First-principles data

HISS predicts that a Si dangling bond (backed by two Si and one Ge, a model of the Pb1 centre) with added SH near the interface of SiO₂ layer on Si₀.₇₅Ge₀.₂₅(001) strained to match silicon in-plane (1.0 Å into the Si0.75Ge0.25 from interface 1) (remark: one site in one model; shallow levels aren't counted; a lower structure may be missing; the passivant also bonds to other atoms; its depth differs with its charge) has a sole stable charge state within the Si₀.₇₅Ge₀.₂₅ band gap of 0.00 e.